DFT results

Task: estimate the DD-r2SCANH result for Na3VO4 (space group Pmn21).
Answer: minimum direct energy gap less the fundamental gap with the dielectric-dependent hybrid DD-r²SCANH 0.06 eV

Task: estimate the DD-r2SCANH result for K2(BF4)Cl (space group P-4m2).
Answer: minimum direct energy gap less the fundamental gap with the dielectric-dependent hybrid DD-r²SCANH 0.07 eV

Q: What does DD-r2SCANH with spin-orbit coupling give for strontium sulphate (SrSO4) (space group I4_1/a, no. 88)?
A: The minimum direct energy gap less the fundamental gap with the dielectric-dependent hybrid DD-r²SCANH is 0.20 eV.

Task: estimate the DD-r2SCANH with spin-orbit coupling result for Tl2CdHfSe4 (space group I-42m, no. 121).
Answer: minimum direct energy gap less the fundamental gap with the dielectric-dependent hybrid DD-r²SCANH 0.19 eV

Q: What does DD-r2SCANH give for Na2LiPO4 (space group Pc, no. 7)?
A: The minimum direct energy gap less the fundamental gap with the dielectric-dependent hybrid DD-r²SCANH is 0.11 eV.

Task: estimate the DD-r2SCANH with spin-orbit coupling result for Cs2TaOF5 (space group I4mm, no. 107).
Answer: minimum direct energy gap less the fundamental gap with the dielectric-dependent hybrid DD-r²SCANH 0.03 eV

Task: estimate the DD-r2SCANH with spin-orbit coupling result for Ba2NI (space group R-3m, no. 166).
Answer: minimum direct energy gap less the fundamental gap with the dielectric-dependent hybrid DD-r²SCANH 0.00 eV

Task: estimate the DD-r2SCANH with spin-orbit coupling result for RbLu(O2)2 (space group I-42d).
Answer: minimum direct energy gap less the fundamental gap with the dielectric-dependent hybrid DD-r²SCANH 0.02 eV

Task: estimate the DD-r2SCANH with spin-orbit coupling result for Hg3ICl (space group I4mm, no. 107).
Answer: minimum direct energy gap less the fundamental gap with the dielectric-dependent hybrid DD-r²SCANH 0.59 eV

Task: estimate the DD-r2SCANH with spin-orbit coupling result for silver monoiodide (AgI) (space group Fm-3m, no. 225).
Answer: minimum direct energy gap less the fundamental gap with the dielectric-dependent hybrid DD-r²SCANH 1.84 eV

Task: estimate the DD-r2SCANH with spin-orbit coupling result for HgInGaTe4 (space group I-4, no. 82).
Answer: minimum direct energy gap less the fundamental gap with the dielectric-dependent hybrid DD-r²SCANH 0.00 eV

Task: estimate the DD-r2SCANH with spin-orbit coupling result for KAs4O6Br (space group P6/mmm, no. 191).
Answer: minimum direct energy gap less the fundamental gap with the dielectric-dependent hybrid DD-r²SCANH 0.26 eV

Q: What does DD-r2SCANH with spin-orbit coupling give for Ba2IrH5 (space group Cc, no. 9)?
A: The minimum direct energy gap less the fundamental gap with the dielectric-dependent hybrid DD-r²SCANH is 0.05 eV.

Q: What does DD-r2SCANH with spin-orbit coupling give for BaLu2O4 (space group Pnma, no. 62)?
A: The minimum direct energy gap less the fundamental gap with the dielectric-dependent hybrid DD-r²SCANH is 0.00 eV.

Task: estimate the DD-r2SCANH with spin-orbit coupling result for Ba2SrWO6 (space group Fm-3m, no. 225).
Answer: minimum direct energy gap less the fundamental gap with the dielectric-dependent hybrid DD-r²SCANH 0.05 eV

Task: estimate the DD-r2SCANH with spin-orbit coupling result for Sr2TiO4 (space group P21/c).
Answer: minimum direct energy gap less the fundamental gap with the dielectric-dependent hybrid DD-r²SCANH 0.04 eV

Task: estimate the DD-r2SCANH with spin-orbit coupling result for ordered ZnTe0.8S0.2 (space group I-4m2, no. 119).
Answer: minimum direct energy gap less the fundamental gap with the dielectric-dependent hybrid DD-r²SCANH 0.00 eV

Task: estimate the DD-r2SCANH with spin-orbit coupling result for lithium tetrafluoroaurate (LiAuF4) (space group C2/c, no. 15).
Answer: minimum direct energy gap less the fundamental gap with the dielectric-dependent hybrid DD-r²SCANH 0.13 eV

Q: What does DD-r2SCANH with spin-orbit coupling give for SrPbLuTaO6 (space group R3, no. 146)?
A: The minimum direct energy gap less the fundamental gap with the dielectric-dependent hybrid DD-r²SCANH is 0.17 eV.

Task: estimate the DD-r2SCANH with spin-orbit coupling result for elpasolite Rb2NaBiF6.
Answer: minimum direct energy gap less the fundamental gap with the dielectric-dependent hybrid DD-r²SCANH 0.21 eV

Task: estimate the DD-r2SCANH with spin-orbit coupling result for CuTe2Cl (space group P2_1/c, no. 14).
Answer: minimum direct energy gap less the fundamental gap with the dielectric-dependent hybrid DD-r²SCANH 0.29 eV

Q: What does DD-r2SCANH with spin-orbit coupling give for lead zinc tungstate (Pb2ZnWO6) (space group R3, no. 146)?
A: The minimum direct energy gap less the fundamental gap with the dielectric-dependent hybrid DD-r²SCANH is 0.32 eV.

Task: estimate the DD-r2SCANH with spin-orbit coupling result for HgHf(BO3)2 (space group R-3, no. 148).
Answer: minimum direct energy gap less the fundamental gap with the dielectric-dependent hybrid DD-r²SCANH 0.71 eV

Task: estimate the DD-r2SCANH with spin-orbit coupling result for CsCuO2 (space group Cmcm, no. 63).
Answer: minimum direct energy gap less the fundamental gap with the dielectric-dependent hybrid DD-r²SCANH 0.27 eV

Q: What does DD-r2SCANH with spin-orbit coupling give for RbCu4Br5 (space group F-43m, no. 216)?
A: The minimum direct energy gap less the fundamental gap with the dielectric-dependent hybrid DD-r²SCANH is 0.00 eV.

Task: estimate the DD-r2SCANH with spin-orbit coupling result for TlZnCl3 (space group Cmcm, no. 63).
Answer: minimum direct energy gap less the fundamental gap with the dielectric-dependent hybrid DD-r²SCANH 0.42 eV

Task: estimate the DD-r2SCANH result for BeO (space group F-43m).
Answer: minimum direct energy gap less the fundamental gap with the dielectric-dependent hybrid DD-r²SCANH 0.87 eV

Q: What does DD-r2SCANH with spin-orbit coupling give for BaAgTeCl (space group P4/nmm, no. 129)?
A: The minimum direct energy gap less the fundamental gap with the dielectric-dependent hybrid DD-r²SCANH is 0.00 eV.

Q: What does DD-r2SCANH with spin-orbit coupling give for CsLaS2 (space group R-3m)?
A: The minimum direct energy gap less the fundamental gap with the dielectric-dependent hybrid DD-r²SCANH is 0.19 eV.

Task: estimate the DD-r2SCANH result for magnesium potassium phosphate (KMgPO4) (space group I-4, no. 82).
Answer: minimum direct energy gap less the fundamental gap with the dielectric-dependent hybrid DD-r²SCANH 0.00 eV

Task: estimate the DD-r2SCANH with spin-orbit coupling result for CsSr3GeCl3 (space group Pm-3m, no. 221).
Answer: minimum direct energy gap less the fundamental gap with the dielectric-dependent hybrid DD-r²SCANH 0.00 eV

Q: What does DD-r2SCANH with spin-orbit coupling give for Ra(PF6)2 (space group P-4m2, no. 115)?
A: The minimum direct energy gap less the fundamental gap with the dielectric-dependent hybrid DD-r²SCANH is 0.00 eV.